First-principles data

r2SCAN on r2SCAN+rVV10 geometries predicts that the reaction Si-O + NH3 → Si-NH2 + H-O of one molecule with one Si-O bond in amorphous SiO2 of ordinary density, built by bond switching (at one 1.62 Å bond picked as typical, with the attacked Si bonded to 4 O, and the leaving O to 2 Si at an angle of 157° to the bond) (remark: barely checked against measurements; the glass is a bond-switching model; probably about 0.2 eV too low, to judge by coupled cluster on molecules) has a transition-state energy (relative to the free gas and the empty glass) of 2.23 eV and an activation barrier (from the molecule's lowest state beside the bond) of 2.23 eV.